At the ωB97M-V//r2SCAN+rVV10 level, H2 adsorbed on methylated amorphous SiO2 (a model of SiOCH), with 2.8 Si-CH3 and 1.4 OH per nm², carrying the product of O-H* + RuCpEt(CO)2 → O-RuEt(CO)2* + CpH (1.45 nm² cell) (remark: not checked against measurements; one patch of a glass that a learned potential made; the adsorbed molecule has a nearly broken bond; the slab may have a lower form) shows a molecular adsorption energy (negative if bound) of -0.33 eV.